Simulation summary

monoclinic CsOH·3H2O (P2_1/c, monoclinic) by r²SCAN+rVV10 with HSE06 band edges (remark: only lower bounds) → n-type Fermi-level limit below the conduction band edge 2.25 eV